DFT results

When an N atom (in C10H31N5Ta, which has no bond to the surface; bonded to H, 2 C and Ta; donating an H bond to O) of reacted Ta(NMe2)5 (turned into C10H31N5Ta (with H from the slab, with no bond to the surface)) on β-Si3N4(0001) (6.0 OH/nm², 6.0 NH/nm²) (adsorbed at an areal density of 0.67/nm²) is calculated with HSE06 ΔSCF on r²SCAN+rVV10 geometries (remark: not checked against measurements; the surface is metastable, as it has a lower form; other products may be lower), the core-level N 1s binding-energy shift relative to N bonded to 2 C and Ta in gaseous Ta(NMe2)5, a mean over 5 such atoms is 2.32 eV.